Computed values

r2SCAN gives Sr₄AlSn₃ [#25] an absorptive part ε_2 of the interband dielectric function averaged from 800 to 2500 nm of 8.5.

r2SCAN predicts that Tb4Co3Ga16 [P4/mmm] has an absorptive part ε_2 of the interband dielectric function averaged from 800 to 2500 nm of 36.